DFT results

With transition-state theory on optB88-vdW//r2SCAN+rVV10, we obtain for the reaction [C4H9S]* + GaMe3 → Me* + [C4H9S]GaMe2 (GaMe3 = trimethylgallium) at a full inhibitor layer of butanethiol (bound by BuSH → C4H9S* + ½ H2; 5.6 per nm²) on bare TiN(100) (1.78 nm² cell, gas at 10 Pa) (remark: not checked against measurements; from a constrained structure, not a true saddle; the products lie above the transition state; the reference layer relaxed to a lower form; the top may be a constrained point on the way into the layer; with estimated vibrations) a log10 of the reaction probability per collision (250 °C) of -22.0.